We ran RPBE//rev-vdW-DF2 on the reaction RhCp(CO)2* → Rh(cyclo[CCHCHCHCH])(CO)2* + H* on Rh(211) (remark: a bond is so stretched that an adsorbate may be little more than its pieces; the barrier may be too low, as DFT didn't follow the whole path; it probably has a faster way to split) and found that its ETS − EIS, with the adsorbed reactant as initial state is 0.59 eV. We ran optB88-vdW//rev-vdW-DF2 on the reaction cyclo[CH2CH2CH2CH2CH]* → cyclo[CH2CH2CH2CHCH]* + H* on Al/Sc-terminated Al3Sc(111) (remark: the same calculation in rev-vdW-DF2 missed its lab check) and found that its ETS − EIS, with the adsorbed reactant as initial state is 0.64 eV.